First-principles data

Formula	Space group	Case	experimental value	Method	Result
CaBiO2Cl	P2_1/m	T/K = 600	-	r2SCAN meta-GGA	κ_L 1.6 W/(m K); lattice contribution to thermal conductivity in the isotopically pure limit 1.7 W/(m K); polycrystalline lattice thermal conductivity (100 nm grain size) 1.4 W/(m K); lattice thermal diffusivity (D_lat) 0.82 mm²/s; heat capacity at constant volume (C_v) 2.01 MJ/(m³ K); heat-capacity-weighted anharmonic linewidth-to-frequency ratio in percent 7.8
ZnBeS2	Cm	T/K = 300	-	r2SCAN meta-GGA	a-axis phonon thermal conductivity κ_ph 17 W/(m K); b-axis lattice thermal conductivity 24 W/(m K); LTC along the c-axis 17 W/(m K)
Y6MnSn2S14	P3	at 300 K	-	r2SCAN meta-GGA	a-axis phonon thermal conductivity κ_ph 1.1 W/(m K); b-axis lattice thermal conductivity 1.1 W/(m K); LTC along the c-axis 1.3 W/(m K)
ZnSb2O6	P42/mnm	at 600 K	-	r2SCAN meta-GGA	a-axis phonon thermal conductivity κ_ph 8.6 W/(m K); b-axis lattice thermal conductivity 8.6 W/(m K); LTC along the c-axis 9.1 W/(m K)
AuSeO3	P-1	T/K = 300	-	r2SCAN+rVV10	a-axis phonon thermal conductivity κ_ph 4.9 W/(m K); b-axis lattice thermal conductivity 1.6 W/(m K); LTC along the c-axis 3.3 W/(m K)
BaMg2(AsO4)2	R-3	T/K = 600	-	r2SCAN meta-GGA	κ_L 1.9 W/(m K); lattice contribution to thermal conductivity in the isotopically pure limit 1.9 W/(m K); polycrystalline lattice thermal conductivity (100 nm grain size) 1.7 W/(m K); lattice thermal diffusivity (D_lat) 0.66 mm²/s; heat capacity at constant volume (C_v) 2.89 MJ/(m³ K); heat-capacity-weighted anharmonic linewidth-to-frequency ratio in percent 4.9
NaGdSe2	R-3m	T/K = 300	-	r2SCAN+rVV10	κ_L 3.8 W/(m K); lattice contribution to thermal conductivity in the isotopically pure limit 3.9 W/(m K); polycrystalline lattice thermal conductivity (100 nm grain size) 3.0 W/(m K); lattice thermal diffusivity (D_lat) 2.4 mm²/s; heat capacity at constant volume (C_v) 1.56 MJ/(m³ K); heat-capacity-weighted anharmonic linewidth-to-frequency ratio in percent 1.7
MgAl2Te3Se	P1	T/K = 300	-	r2SCAN+rVV10	a-axis phonon thermal conductivity κ_ph 5.2 W/(m K); b-axis lattice thermal conductivity 5.2 W/(m K); LTC along the c-axis 6.5 W/(m K)
Mg2ScNbO6	R3	T/K = 600	-	r2SCAN meta-GGA	κ_L 4.3 W/(m K); lattice contribution to thermal conductivity in the isotopically pure limit 4.4 W/(m K); polycrystalline lattice thermal conductivity (100 nm grain size) 3.5 W/(m K); lattice thermal diffusivity (D_lat) 1.2 mm²/s; heat capacity at constant volume (C_v) 3.48 MJ/(m³ K); heat-capacity-weighted anharmonic linewidth-to-frequency ratio in percent 3.8
KYS2	R-3m	at 600 K	-	r2SCAN+rVV10	a-axis phonon thermal conductivity κ_ph 3.2 W/(m K); b-axis lattice thermal conductivity 3.2 W/(m K); LTC along the c-axis 1.7 W/(m K)
Ba3YRhO6	R-3c	at 600 K	-	r2SCAN meta-GGA	κ_L 3.1 W/(m K); lattice contribution to thermal conductivity in the isotopically pure limit 3.1 W/(m K); polycrystalline lattice thermal conductivity (100 nm grain size) 2.5 W/(m K); lattice thermal diffusivity (D_lat) 1.2 mm²/s; heat capacity at constant volume (C_v) 2.46 MJ/(m³ K); heat-capacity-weighted anharmonic linewidth-to-frequency ratio in percent 3.7
NiIr2F9	P321	T/K = 300	-	r2SCAN+U	κ_L 4.0 W/(m K); lattice contribution to thermal conductivity in the isotopically pure limit 4.0 W/(m K); polycrystalline lattice thermal conductivity (100 nm grain size) 3.1 W/(m K); lattice thermal diffusivity (D_lat) 1.5 mm²/s; heat capacity at constant volume (C_v) 2.67 MJ/(m³ K); heat-capacity-weighted anharmonic linewidth-to-frequency ratio in percent 4.3
CaFe2O4	Cmcm	T/K = 600	-	r2SCAN+U	a-axis phonon thermal conductivity κ_ph 3.5 W/(m K); b-axis lattice thermal conductivity 3.2 W/(m K); LTC along the c-axis 3.2 W/(m K)
Sr4AlTaO8	Cmmm	T/K = 600	-	r2SCAN meta-GGA	a-axis phonon thermal conductivity κ_ph 3.5 W/(m K); b-axis lattice thermal conductivity 2.8 W/(m K); LTC along the c-axis 3.4 W/(m K)
KNpN2	C2/m	T/K = 600	-	r2SCAN meta-GGA	a-axis phonon thermal conductivity κ_ph 6.4 W/(m K); b-axis lattice thermal conductivity 4.3 W/(m K); LTC along the c-axis 2.2 W/(m K)
Zn2Sn2SbP3	C2	at 600 K	-	r2SCAN+rVV10	κ_L 8.0 W/(m K); lattice contribution to thermal conductivity in the isotopically pure limit 8.2 W/(m K); polycrystalline lattice thermal conductivity (100 nm grain size) 3.9 W/(m K); lattice thermal diffusivity (D_lat) 4.8 mm²/s; heat capacity at constant volume (C_v) 1.67 MJ/(m³ K); heat-capacity-weighted anharmonic linewidth-to-frequency ratio in percent 1.4
Ca3MgO4	Cmmm	T/K = 300	-	r2SCAN meta-GGA	a-axis phonon thermal conductivity κ_ph 7.4 W/(m K); b-axis lattice thermal conductivity 6.6 W/(m K); LTC along the c-axis 7.4 W/(m K)
Ca5MnSe6	C2/m	T/K = 600	-	r2SCAN+rVV10	a-axis phonon thermal conductivity κ_ph 2.1 W/(m K); b-axis lattice thermal conductivity 2.1 W/(m K); LTC along the c-axis 2.2 W/(m K)
Ca2GaGeN	P2_1/m	T/K = 600	-	r2SCAN meta-GGA	a-axis phonon thermal conductivity κ_ph 2.0 W/(m K); b-axis lattice thermal conductivity 2.3 W/(m K); LTC along the c-axis 1.1 W/(m K)
ZrTiS6	Pm	T/K = 300	-	r2SCAN+rVV10	κ_L 6.8 W/(m K); lattice contribution to thermal conductivity in the isotopically pure limit 6.8 W/(m K); polycrystalline lattice thermal conductivity (100 nm grain size) 4.6 W/(m K); lattice thermal diffusivity (D_lat) 3.7 mm²/s; heat capacity at constant volume (C_v) 1.84 MJ/(m³ K); heat-capacity-weighted anharmonic linewidth-to-frequency ratio in percent 2.7
Li8CoO6	P6_3cm	T/K = 300	-	r2SCAN+U	a-axis phonon thermal conductivity κ_ph 7.1 W/(m K); b-axis lattice thermal conductivity 7.1 W/(m K); LTC along the c-axis 6.6 W/(m K)
Y4N2Te2S	C2/m	T/K = 600	-	r2SCAN meta-GGA	κ_L 2.2 W/(m K); lattice contribution to thermal conductivity in the isotopically pure limit 2.2 W/(m K); polycrystalline lattice thermal conductivity (100 nm grain size) 1.8 W/(m K); lattice thermal diffusivity (D_lat) 1.3 mm²/s; heat capacity at constant volume (C_v) 1.65 MJ/(m³ K); heat-capacity-weighted anharmonic linewidth-to-frequency ratio in percent 3.0
stannite Cu2CdSnSe4	I-42m	T/K = 300	thermal conductivity = 1.01 W/(m K) (stannite, 298 K)	r2SCAN meta-GGA	κ_L 5.5 W/(m K); lattice contribution to thermal conductivity in the isotopically pure limit 5.5 W/(m K); polycrystalline lattice thermal conductivity (100 nm grain size) 2.2 W/(m K); lattice thermal diffusivity (D_lat) 3.4 mm²/s; heat capacity at constant volume (C_v) 1.62 MJ/(m³ K); heat-capacity-weighted anharmonic linewidth-to-frequency ratio in percent 4.4
SrCa2Sb2	P-3m1	at 600 K	-	r2SCAN+rVV10	a-axis phonon thermal conductivity κ_ph 1.4 W/(m K); b-axis lattice thermal conductivity 1.4 W/(m K); LTC along the c-axis 1.6 W/(m K)